Q: What does DFT (LDA) give for tetragonal YMn₂B₂ [I4/mmm, tetragonal]?
A: The density of states within about 0.2 eV of the Fermi level is 0.730 states/eV per atom, the spin polarisation near the Fermi level is 34.51 % and the largest spin moment on one atom is 0.835 μB.

Q: What does SG4 give for the (100) surface of Nb6VPd [I4/mmm] (4.6 Å film) (remark: doubtful)?
A: The density of states within about 0.2 eV of the Fermi level is 1.370 states/eV per atom.

Q: What does rev-vdW-DF2 give for the (10-10) surface of La2Rh3Zn [P63/mmc] (14.5 Å film)?
A: The density of states within about 0.2 eV of the Fermi level is 0.691 states/eV per atom.

Task: estimate the DFT-PBEsol result for a (10-10) film of Nb₂CoAl₃ (approximately 13 Å thick, indexed in the ordered unit cell, with Ti on the outermost Al sites).
Answer: density of states within about 0.2 eV of the Fermi level 0.555 states/eV per atom

Task: estimate the DFT (r2SCAN) result for cubic MgPtPdAl [F4̄3m, cubic].
Answer: density of states within about 0.2 eV of the Fermi level 0.358 states/eV per atom and mean Fermi velocity 9.196 10⁵ m/s

Task: estimate the hybrid DFT (HSE06) result for a hexagonal GaAl₅(112̄0) slab [P6̄m2, hexagonal] (5.7 Å slab).
Answer: density of states within about 0.2 eV of the Fermi level 0.314 states/eV per atom

Task: estimate the DFT (LDA) result for a tetragonal Sc₅SnBi₄(100) slab [I4/m, tetragonal] (9.4 Å slab).
Answer: density of states within about 0.2 eV of the Fermi level 0.506 states/eV per atom

Task: estimate the optPBE-vdW result for an orthorhombic HfZr₄CN₄(010) slab [Imm2, orthorhombic] (9.1 Å slab).
Answer: density of states within about 0.2 eV of the Fermi level 0.352 states/eV per atom

Task: estimate the hybrid DFT (HSE06) result for an orthorhombic LaZrCu(001) slab [Cmcm, orthorhombic] (12.3 Å slab).
Answer: density of states within about 0.2 eV of the Fermi level 0.862 states/eV per atom

Task: estimate the hybrid DFT (HSE06) result for a (100) film of Zr₃Ta₂C₅ (approximately 14 Å thick, {211} in cubic notation).
Answer: density of states within about 0.2 eV of the Fermi level 0.290 states/eV per atom

Q: What does DFT-PBEsol give for a rhombohedral BaPb₃(0001) slab [R3̄m, rhombohedral] (14.3 Å slab) (remark: doubtful)?
A: The density of states within about 0.2 eV of the Fermi level is 0.454 states/eV per atom.

Q: What does r2SCAN+D4 give for an orthorhombic AuCu₄(010) slab [Immm, orthorhombic] (5.3 Å slab)?
A: The density of states within about 0.2 eV of the Fermi level is 0.285 states/eV per atom.

Task: estimate the WC result for a (001) film of Ti₂Rh₃ (~8 Å thick, outermost Rh replaced by Co).
Answer: density of states within about 0.2 eV of the Fermi level 0.771 states/eV per atom, spin polarisation near the Fermi level 43.10 % and largest spin moment on one atom 0.549 μB

Task: estimate the hybrid DFT (HSE06) result for a C11b Ti₂Pd(101) slab (8.8 Å slab).
Answer: density of states within about 0.2 eV of the Fermi level 0.662 states/eV per atom

Q: What does DFT (r2SCAN) give for a tetragonal Ni₂GaSi(110) slab [P4/mmm, tetragonal] (3.9 Å slab)?
A: The density of states within about 0.2 eV of the Fermi level is 0.400 states/eV per atom.

Task: estimate the TASK result for an orthorhombic Hf₃Rh₂PdGaAl₂(010) slab [Amm2, orthorhombic] (6.2 Å slab).
Answer: density of states within about 0.2 eV of the Fermi level 0.897 states/eV per atom